Calculations on HfSiTe4 [Cmc21] with r2SCAN+rVV10 yield a ΔE_hull of 31 meV atom⁻¹, an atomisation energy per atom of 4.09 eV per atom, a volumetric mass density of 6.84 g/cc and a formation energy with SOC of -0.492 eV per atom.